Task: estimate the PBE0-D3(BJ)/SMD//B3LYP-D4 result for HF2⁻-mediated Sc–O bond scission in the Sc2O3 model cluster Sc(OH)2(H2O)-OSc(OH)2(H2O) in water (microsolvated by 3 extra waters, 1 mol/L etchant, metal binds the entering ligand first) (remark: this method missed its lab check; the metal has fewer neighbors than in many solids, so may react far more easily than its film; the metal may hold too few waters; ωB97M-V's barriers on metals are below measured ones; forms with a further bridge, which can be much lower, were left out).
Answer: Gibbs energy barrier at 25 °C (largest rise from the reactants or any minimum reached first) 46.6 kJ/mol and log10 of the Eyring rate per bond in s⁻¹ (25 °C, 1 mol/L of etchant) 4.6

Task: estimate the PBEsol result for ZrO2:Gd (Pca2₁, 6.25% cation-site substitution, 1.56% of O sites vacant for charge balance) (Zr30Gd2O63 SQS (one configuration), (001) film strained biaxially by +1%, collective polarization reversal, anions crossing the cation planes, Pbcm-mediated) (remark: not checked against measurements).
Answer: switching barrier 151.7 meV per formula unit, energy of the reversed state relative to the start, with the dopants left in place 13.3 meV per formula unit and spontaneous polarization (half the charge switched along c) 68.0 μC/cm²